According to r2SCAN+rVV10, interstitial N in In3AlAs4 (P-43m) (an ordered alloy) (remark: a lower state may be missing) has a no. of unpaired electrons for defect charge +1 of 0.0, a no. of unpaired electrons for defect charge 0 of 1 and a no. of unpaired electrons for defect charge -1 of 0.0.

According to r2SCAN, the iron interstitial in ordered Ga0.125Al0.875N (Cm, #8) (ordered phase of the alloy) (remark: a lower state may be missing) has a no. of unpaired electrons for defect charge +3 of 1, a no. of unpaired electrons for defect charge +2 of 0.0, a no. of unpaired electrons for defect charge +1 of 3, a no. of unpaired electrons for defect charge 0 of 2, a no. of unpaired electrons for defect charge -1 of 1 and a Fe local moment for q = +3 (PAW sphere) of 0.98 μB.

At the r2SCAN level, an antimony atom occupying a silicon lattice site in α-quartz SiO2 shows a no. of unpaired electrons for defect charge +1 of 0.0, a no. of unpaired electrons for defect charge 0 of 1, a no. of unpaired electrons for defect charge -1 of 0.0 and a Sb local moment for q = 0 (PAW sphere) of 0.24 μB.

According to r2SCAN, the zinc interstitial in tetragonal PbTiO3 (P4mm, #99) (remark: a lower state may be missing) has a no. of unpaired electrons for defect charge +2 of 0.0 and a no. of unpaired electrons for defect charge +1 of 1.

According to r2SCAN, a boron atom occupying a nitrogen lattice site in ordered In0.125Al0.875N (Cm, #8) (ordered alloy, Wyckoff position 2a, coordinated by 4 Al at an average distance of 1.94 Å) (remark: the spin is unsure) has a no. of unpaired electrons for defect charge +4 of 0.0, a no. of unpaired electrons for defect charge +1 of 3, a no. of unpaired electrons for defect charge 0 of 2, a no. of unpaired electrons for defect charge -1 of 1, a no. of unpaired electrons for defect charge -2 of 0.0 and a B local moment for q = +1 (PAW sphere) of 0.90 μB.

According to r2SCAN, a manganese atom occupying a germanium lattice site in ordered Ge0.25Si0.75 (P-4m2, #115) (ordered phase of the alloy) has a no. of unpaired electrons for defect charge +1 of 2, a no. of unpaired electrons for defect charge 0 of 3, a no. of unpaired electrons for defect charge -1 of 4, a Mn local moment for q = +1 (PAW sphere) of 3.21 μB, a Mn local moment for q = 0 (PAW sphere) of 3.40 μB and a Mn local moment for q = -1 (PAW sphere) of 3.63 μB.

At the r2SCAN level, interstitial Cu in rutile MgF2 (P42/mnm) (remark: the spin is unsure; a lower state may be missing) shows a no. of unpaired electrons for defect charge +3 of 2, a no. of unpaired electrons for defect charge +2 of 1, a no. of unpaired electrons for defect charge +1 of 0.0, a no. of unpaired electrons for defect charge 0 of 1, a no. of unpaired electrons for defect charge -1 of 0.0 and a Cu local moment for q = +3 (PAW sphere) of 1.15 μB.

According to r2SCAN+rVV10, a rhenium atom occupying a boron lattice site in h-BN (remark: the spin is unsure) has a no. of unpaired electrons for defect charge +2 of 2, a no. of unpaired electrons for defect charge +1 of 1, a no. of unpaired electrons for defect charge 0 of 0.0, a no. of unpaired electrons for defect charge -1 of 1, a Re local moment for q = +2 (PAW sphere) of 1.50 μB and a Re local moment for q = +1 (PAW sphere) of 0.77 μB.